First-principles data

Q: What does DFT-PBEsol give for tetragonal MnFeAu₄Zn₂ [P4/mmm]?
A: The net magnetic moment μ is 0.8 μB per atom.

Q: What does DFT-PBEsol give for the (10-11) face of hexagonal TmH₃ (thulium trihydride) [P6₃/mmc] (film thickness 8.3 Å)?
A: The net magnetic moment μ is 0.4 μB per atom.

Q: What does vdW-DF2 give for a (100)-oriented film of BaMnFeP₂ (roughly 8 Å in thickness, outermost Mn sites occupied by Co)?
A: The net magnetic moment μ is 0.3 μB per atom.

Task: estimate the r2SCAN+rVV10 result for a 2D slab of triclinic NiCO₅ [P1] (layer number N = 1) (remark: doubtful: the run may have ended in a false, metastable or unconverged electronic or spin state).
Answer: net magnetic moment μ 0.3 μB per atom

Task: estimate the r2SCAN+rVV10 result for tetragonal CoPd₂(001) surface [I4/mmm] (film thickness 22.2 Å).
Answer: net magnetic moment μ 0.9 μB per atom

Q: What does DFT-HSE06 give for tetragonal Nb₄Mn₅Al [P4/mmm]?
A: The net magnetic moment μ is 0.6 μB per atom.

Q: What does DFT-PBEsol give for monoclinic FrVTe₂ [C2/c]?
A: The net magnetic moment μ is 0.1 μB per atom.

Q: What does DFT-r2SCAN give for tetragonal Mn₂IrRh₂PtAl₂ [P-4m2]?
A: The net magnetic moment μ is 1.1 μB per atom.